Computed values

According to HISS, a regular Si-N bond near the interface of nitrided SiO₂ on the polar faces of 4H-SiC (0.3 Å into the amorphous SiO2 from interface 1, the Si face, (0001), of 4H-SiC against nitrided SiO2, total charge 0, reaction: Si-N + HF → Si-F + H-N) (remark: one path at one site in one model; an end point may not be fully relaxed; the path dips below its start; not checked against measurements) has an energy of reaction (final minus initial state) of 0.42 eV.

According to RPBE//r2SCAN+rVV10, the etch step (*Si)3Si(OH) + HBr(g) → (*Si)2SiBr(OH) + *SiH (HBr breaking the Si-Si back bond) on silicon (111) with a full monolayer of OH, one on each top-layer atom (1.15 nm² slab model) (remark: not checked against measurements) has a reaction energy from separated reactants to product of 0.52 eV.

According to DFT (r2SCAN), interstitial H near the HfO₂/In-terminated InAs(001) interface (1.8 Å into the InAs from interface 1, the upper cation-terminated (001) face of InAs against HfO2, bonded to 1 O at charge +1, bonded to 1 In at charge -1) (remark: one site in one model; its depth differs with its charge; the same calculation in HSE06 missed its lab check) has a spacing of the (q/q−1) and (q+1/q) charge transition levels, U_eff = ε(q/q−1) − ε(q+1/q), at q = 0 of -2.17 eV.

At the DD-PBE0 + transition-state theory with r2SCAN prefactors level, H interstitial in amorphous Sn-Zn-O (Sn:Zn = 1:1) (155-atom cell, configuration 5) (remark: a learned potential made the glass; the activation energy is too high, to judge by measurements on In-Ga-Zn oxides) shows an activation energy of the defect diffusion coefficient, charge +1, 100–400 °C of 1.18 eV and a log10 of the frequency factor D_0 for diffusion in cm²/s, charge +1, 100–400 °C of -1.8.

According to r2SCAN+rVV10, the etch step (*GeH)(*Si)2Si(OH) + HF(g) + HF(g) → (*GeH)(*Si)SiF(OH) + *SiH + HF(g) (HF breaking the Si-Si back bond, with a second HF as the proton's relay) on (OH + H)/Si₀.₅Ge₀.₅(100) (one Si–OH and one Ge–H per dimer, alternate sides of the row) (scission of the 2.35 Å bond at the Si center initially coordinated by one O (1.66 Å), two Si (2.35, 2.36 Å) and one Ge (2.47 Å), 1.22 nm² cell) (remark: its k-points omit Γ, so the gap may be too wide; one random arrangement of the alloy) has a vacuum-referenced highest occupied eigenvalue of the slab prior to the step of -4.73 eV, an energy of the lowest unoccupied state of the initial slab, referenced to vacuum of -3.24 eV, an E_HOMO − E_vac of the slab (after the step, any gaseous product desorbed) of -4.94 eV and a lowest unoccupied eigenvalue of the reacted slab, referenced to the vacuum level, with no gas-phase products present of -3.30 eV.

According to DFT (r2SCAN), one Cl atom captured by the B monovacancy in niobium diboride (NbB₂) in P6/mmm, #191 (remark: not checked against measurements; the real crystal is probably full of vacancies, unlike this ideal one; the small cell strains the interstitial, raising its energy) has a log10 of the vacancy-to-host-atom ratio at which half of the chlorine is trapped at 100 °C of -46.5, a log10 of the vacancy-to-host-atom ratio at which half of the chlorine is trapped at 400 °C of -26.2 and a log10 of the vacancy-to-host-atom ratio at which half of the chlorine is trapped at 800 °C of -16.8.

According to rev-vdW-DF2, the transition state for diffusion of P into the Co/Si-terminated CoSi2(110) surface (1.2 P atoms/nm², between its most stable site up to 2.15 Å deep and that 2.15 to 4.3 Å deep) (remark: the saddle leads to a state with a displaced host atom) has a frozen-host vibration frequency of the phosphorus atom for the softer of its two modes transverse to the path of 308 1/cm and a higher of the two P vibrational frequencies perpendicular to the path (host atoms fixed) of 351 1/cm.

According to PBEsol + harmonic transition-state theory on rescaled r2SCAN geometries and vibrations, Hᵢ migration in Nb₄N₃ in I4/mmm, #139 (∥ [001], direction of lowest diffusivity, no quantum tunneling) (remark: not checked against measurements; a lower path may have been missed) has a log₁₀[D(100 °C)/(m² s⁻¹)] of -54.6, a log₁₀[D(400 °C)/(m² s⁻¹)] of -32.4, a log₁₀[D(800 °C)/(m² s⁻¹)] of -22.2, an activation energy for diffusion from the Arrhenius slope at 400 °C of 3.67 eV and a log10 D_0 (D_0 in m²/s, T = 400 °C) of -4.9.

At the HSE06 + transition-state theory with r2SCAN prefactors level, interstitial N₂ in an amorphous In–Ga–Zn oxide with atomic ratio In:Ga:Zn = 2:1:1 (mean of void-adjacent sites) (remark: a learned potential made the glass; not checked against measurements; a lower hop is often missed; one hop doesn't show how mobile it is) shows a log10 rate of the lowest-barrier N₂ diffusion hop, in s⁻¹, charge state 0, T = 100 °C of -12.9, a log10 rate of the lowest-barrier N₂ diffusion hop, in s⁻¹, charge state 0, T = 250 °C of -5.8 and a log10 rate of the lowest-barrier N₂ diffusion hop, in s⁻¹, charge state 0, T = 400 °C of -1.9.

According to r2SCAN on r2SCAN+rVV10 geometries, the reaction Si-O + HBr → Si-Br + H-O of one molecule with one Si-O bond in amorphous phase of Hf₂Si₂O₅N₂ (lowest value found among bonds of this type) (remark: the same calculation in r2SCAN+rVV10 missed its lab check on reaction energies; a learned potential made the glass; the search is unsure in glasses with a metal; the attacked bond doesn't fully break) has a reaction energy relative to the gas-phase molecule and the pristine glass (negative = exothermic) of 0.44 eV.

According to r2SCAN+rVV10, a single Mg adatom on the Al(111) surface (unreacted adsorbed state) (remark: this method missed its lab check) has a single-atom adsorption strength relative to the gas-phase atom (higher = more strongly bound) of 1.23 eV.

At the DD-PBE0 on HSE06 geometries level, the Sn-Li pair (Sn(Hf)–Liᵢ) in monoclinic hafnium oxide (charge 0, spin 1/2, about C1 symmetry, nucleus: Sn with 6 O at 2.05 to 2.45 Å and 1 Li at 2.40 Å, part of the defect and with the most spin) (remark: this charge is never the stable one) shows a Voronoi atomic spin population ρ of 0.389 electrons.

According to DFT (r2SCAN), silicon carbide (SiC) in F4̄3m, #216 (one-dimensional strain normal to (110), laterally clamped) has an energy relative to the unstrained structure at 1.2% tensile strain of 2.4 meV atom⁻¹, an energy relative to the unstrained structure at 3% tensile strain of 14.6 meV atom⁻¹, an energy relative to the unstrained structure at 6% tensile strain of 55.2 meV atom⁻¹, an energy relative to the unstrained structure at 9% tensile strain of 117.0 meV atom⁻¹, an energy relative to the unstrained structure at 12% tensile strain of 195.6 meV atom⁻¹ and an energy relative to the unstrained structure at 15% tensile strain of 286.9 meV atom⁻¹.

At the r2SCAN-D4/SMD//B3LYP-D4 level, the reaction CH₃COOH + SiF(OSiH₃)₃ → SiF(OSiH₃)₂(OC(O)(CH₃)) + SiH₃(OH) in aqueous solution (1 mol dm⁻³ in pure water, undissociated forms, no explicit solvent) (remark: checked against only a few measurements) shows a Gibbs free energy of reaction at 25 °C of 30.5 kJ/mol.

According to LC-ωPBE-D3(BJ)/SMD//B3LYP-D4, the aqueous cleavage of the Si-O bond of Si(OSi(OH)3)(OH)2-OSi(OH)3 (a cluster model of SiO2) by water (helped by H3PO4) (3 further explicit waters, etchant at 1 mol/L, associative path) (remark: this method missed its lab check) has a Gibbs free energy of association of the separated reactants into the reactant complex at 25 °C of 5.5 kJ/mol, a ΔG_IM relative to the sum of the isolated reactants (adduct intermediate, T = 25 °C) of 51.8 kJ/mol, a Gibbs free energy of TS2 (Si–O bond cleavage with 2 H transfers) relative to the separated reactants at 25 °C of 73.1 kJ/mol and a ΔG of the product complex vs. separated reactants (25 °C) of 18.0 kJ/mol.

According to r2SCAN+rVV10 on rescaled r2SCAN geometries, He trapped at a vacancy of Sc in ScAl in Pm-3m (remark: not checked against measurements) has a log10 of the vacancy-to-host-atom ratio at which half of the helium is trapped at 100 °C of -24.0, a log10 of the vacancy-to-host-atom ratio at which half of the helium is trapped at 400 °C of -13.3 and a log10 of the vacancy-to-host-atom ratio at which half of the helium is trapped at 800 °C of -8.4.

At the DFT (r2SCAN) level, the O-O pair (Oᵢ–Oᵢ) in A-type lanthanum oxide (q = -2, 6-coordinate O site, point group C1) shows a length of the defect's shortest oxygen–oxygen bond in a supercell of 70 sites with one k-point of 1.458 Å, a mean oxygen–lanthanum neighbour distance (3 neighbours), defect's O nearest to La, 70-site cell, single-k-point sampling of 2.583 Å and a net spin magnetic moment of 0 μ_B.

At the rev-vdW-DF2 level, Ru(CO)₄ on H-precovered Ru(0001) (9.8 H/nm²) (lateral cell area: 1.02 nm²) (remark: a ligand is bound by another atom than usual; it may split as it lands) shows a Δφ on adsorption of 0.31 eV.

At the r2SCAN on HSE06 geometries level, P on Si's site next to Ti on Hf's site in HfSiO4 in I41/amd (charge 0, spin 1/2, about C2v symmetry, nucleus: P with 4 O at 1.52 to 1.56 Å, part of the defect, 3.22 Å from the atom with the most spin) shows a Voronoi atomic spin population ρ of 0.002 electrons.

According to r2SCAN with semicore states, an In atom (bonded to 5 O at 2.06 to 2.23 Å) in amorphous phase of In-Ga-Zn-O with 1:3:6 cation stoichiometry (melt-quench model no. 5, without defects) (remark: such values missed their lab check, which had only other elements; a learned potential made the glass) has a quadrupole coupling constant C_Q of ¹¹⁵In of -166 MHz.

According to LAK with a full core hole on r2SCAN geometries, an O atom (neighbours Ga at 2.11 Å (which has 5 O), In at 2.16 Å (5 O), In at 2.18 Å (5 O), In at 2.20 Å (6 O); 3.09 Å from the defect) at an O vacancy (charge +2; the missing O was bonded to 1 Ga and 2 Zn; nearest metals Zn at 2.1 Å, Ga at 2.1 Å, Zn at 2.9 Å, In at 2.9 Å and Ga at 3.1 Å) in amorphous InGaZnO4 (cooled at 3 K/ps) (1 eV broadening, energy scale calibrated to ZnO's measured peak) (remark: such values missed their lab check; a learned potential made the glass; includes a lasting rearrangement of the glass) has an oxygen K-edge photoabsorption onset (defined by σ reaching 0.25 Mb) of 531.54 eV, an absorption-weighted mean photon energy ⟨E⟩ at the O K edge from 528 to 548 eV of 538.49 eV, an energy position of peak 1 of 4 in the O K-edge X-ray absorption near-edge structure of 533.3 eV, an O K-edge absorption peak energy (2nd of 4 peaks) of 539.4 eV, an O K-edge XANES peak position (peak 3 of 4) of 543.2 eV and an O K-edge NEXAFS peak position (4th of 4) of 547.0 eV.

At the DFT-PBEsol level, a substitutional Pb impurity at the Zn site (Pb(Zn)) in zinc oxide (ZnO) (charge state q = 0) shows a Pb–O distance to the 3 nearest O neighbors of 2.27 Å, a Pb–O stretching force constant for the 3 nearest O neighbors of 6.6 eV/Å², a Pb–O distance (4th nearest O atom) of 2.37 Å and a bond-stretching force constant k between Pb and its 4th closest O atom of 4.2 eV/Å².

At the ωB97M-V/SMD//B3LYP-D4 level, the breaking of the Si-O bond in a cluster model of SiO₂, Si(OH)F₂-OSiH₃, on reaction with HF in the aqueous phase (extra explicit waters: 6, etchant: 1 M, mechanism: associative) (remark: this method missed its lab check) shows an electronic energy of the pre-reaction complex with respect to the separated reactants of -39.8 kJ/mol, an electronic energy of the first transition state (Si-F bond formation) relative to the separated reactants of -34.6 kJ/mol, a first-intermediate (adduct) electronic energy relative to the free reactants of -73.8 kJ/mol, an electronic energy ΔE of the second TS (transfer of H) measured from the separated reactants of -36.6 kJ/mol, an electronic energy of the second intermediate (adduct) relative to the isolated reactants of -37.7 kJ/mol and an electronic energy of the third transition state (Si–O bond breaking) with respect to the separated reactants of -23.5 kJ/mol.

At the DFT (r2SCAN) level, a single Ir atom inserted into an amorphous SiCN:H network with 21 at.% H (q = +2, average of the lowest-energy sites of the cells) (remark: the glass is a bond-switching model; the guest binds to a flaw of the glass in some cells; an electronic state is unsure) shows a Bader charge of Ir of -0.80 e and a total spin magnetic moment of 1 μ_B.

At the ωB97X-D3(BJ) level, the gas-phase conversion of MoBr₄ to MoBr₃Cl via protonolysis by HCl with release of HBr shows a ΔS_act at 298 K and 1 bar (triplet PES, separated reactants as reference) of -128.0 J/(mol K) and a ZPE term in the triplet-channel enthalpy barrier referenced to infinitely separated reactants of 4.3 kJ/mol.

At the RPBE on r2SCAN geometries level, Ir migration by the vacancy mechanism in HfN in Fm-3m (on N's site, paired with a vacancy of N, rich limits set by the pure elements or spontaneous vacancies, ignoring other compounds) (remark: the same calculation in r2SCAN missed its lab check; diffusion in real samples may be far faster) shows an activation energy of diffusion with equilibrium vacancies, Hf-rich of 2.93 eV and an activation energy of diffusion with equilibrium vacancies, N-rich of 3.69 eV.

According to r2SCAN on HSE06 geometries, the In-N pair (In(Ge)–N(Ge)) in germanium (Ge) (experimental lattice constants, -1 charge state, S = 1/2, approximate C_3v symmetry) (remark: the cell is far too small for this state; sensitive to the k-mesh) has a total net spin on germanium atoms of 0.92 electrons, a total net spin on indium atoms of 0.02 electrons and a total net spin on nitrogen atoms of 0.06 electrons.

At the r2SCAN on HSE06 geometries level, the Ca-vacancy pair (Ca(Al)–V(O)) in α-alumina (charge 0, spin 1/2, about C1 symmetry, nucleus: Al with 5 O at 1.80 to 1.97 Å, 2.91 Å from the atom with the most spin) (remark: the isotropic part lacks core polarization) shows an isotropic hyperfine parameter a for ²⁷Al of 83.6 MHz and a b(²⁷Al) = (A_∥ − A_iso)/2 of 10.4 MHz.

At the rev-vdW-DF2 level, SiH3 adsorbed on Mo(321) precovered with 7.2 Cl per nm² (1.11 nm² cell) shows a shortest Si–Mo bond length between adsorbate and surface of 2.52 Å, a shortest H–Mo bond length between adsorbate and surface of 1.86 Å and a d_max(Si-H) within the adsorbate of 1.72 Å.

According to LC-ωPBE-D3(BJ)/SMD//B3LYP-D4, the aqueous cleavage of the Si-O bond of SiF-O at a corner of the prism Si6O9, on the edge between its two triangles, whose other corners bear H (a cluster model of SiO2) by water (helped by H3PO4) (extra explicit waters: 3, etchant: 1 M, mechanism: associative) (remark: this method missed its lab check) has a ΔG of the product complex vs. separated reactants (25 °C) of 18.3 kJ/mol.

According to r2SCAN-D4//ωB97X-D3(BJ), the gas-phase abstraction Ti(N(CH3)2)3Cp + OH → Ti(CH3NCH2)(N(CH3)2)2Cp + H2O (remark: the same calculation in ωB97M-V missed its lab check on transition metals' reaction enthalpies) has an enthalpy of reaction at 298 K of -124.8 kJ/mol.

According to PBEsol on HSE06 geometries, a substitutional Tc impurity at the Zr site (Tc(Zr)) in monoclinic zirconia (charge +2, spin 1/2, about C1 symmetry, nucleus: Tc with 7 O at 1.81 to 2.34 Å, part of the defect and with the most spin) has a Voronoi atomic spin population ρ of 0.698 electrons.